First-principles data

Calculations on a neutral S self-interstitial in Cd2MgS3TeZn (space group Pm) (relative to the pure elements, supercell of 32 atoms) with PBE+D3 (remark: doubtful: it includes the strain energy of another functional's geometry) yield a formation energy E_f of 1.3 eV. Calculations on WMo2SnTe8 (space group Pm) with vdW-DF-C09 yield a D(E) averaged from about 0.4 eV below to about 0.4 eV above E_F of 0.450 states/eV per atom. With DFT-PBE, we obtain for Mo replacing Ti in CGeTi2 MAX phase (1 out of 16) a substitution energy of 1.2 eV. Calculations on neutral interstitial Li in ordered Ga0.25Al0.75N (space group Cm) (relative to the pure elements, supercell of 32 atoms) with DFT-PBE yield a formation energy E_f of 3.3 eV.